According to r²SCAN, SrZn2P2 [P-3m1] (at 300 K) has a phononic part of the thermal conductivity of 7.9 W/m-K, an isotope-pure lattice thermal conductivity (LTC) of 8.3 W/m-K, a phonon thermal conductivity for a grain size of 100 nm of 4.9 W/m-K, a lattice contribution to the thermal diffusivity of 4.2 mm²/s, a volumetric heat capacity at constant volume of 1.88 MJ/(m³ K) and an anharmonic phonon linewidth as a percentage of phonon frequency (weighted by heat capacity) of 2.1.

At the r²SCAN level, rhombohedral Zn3InAlSe6 [R3] shows a refractive index for light polarized perpendicular to the c axis of 2.489 and a refractive index for polarisation parallel to the c-axis of 2.521.